First-principles data

PET-OMat-S (machine-learned potential) gives ordered AlP₀.₂As₀.₆Sb₀.₂ (R3m, #160) a modulus of rigidity (Hill average) of 37.19 GPa, a Young's modulus (Voigt–Reuss–Hill average) of 93.57 GPa, a second-order elastic constant C11 of 117.5 GPa, a second-order elastic constant C12 of 38.19 GPa, a second-order elastic constant C13 of 33.66 GPa and a second-order elastic constant C33 of 134.1 GPa.
HSE06 gives Na₃NbS₂Se₂ (Fmm2, #42) a calculated E_gap of 2.33 eV.
MACE-MPA-0 (machine-learned potential) gives MoIrPt₈ (P4/m, #83) a bulk modulus K of 275 GPa.
PBEsol predicts that LuGeBi (Cmcm, #63) (remark: without LO-TO splitting) has a top zone-centre optical mode of 173 1/cm.
HSE06 predicts that RbBrCl₂ (R-3m, #166) has an average electron effective mass of 0.98 mₑ.
r2SCAN gives CsAgSiF₆ (P312, #149) an E_f of -2.92 eV/atom.
PBEsol gives TiNbC (R-3m) (remark: without LO-TO splitting) a top zone-centre optical mode of 671 1/cm.
GW (G0W0@r2SCAN) predicts that Y₅InN₆ (P2/m, #10) (biaxially strained by +0.8% in the (010) plane) has a calculated E_gap of 1.31 eV.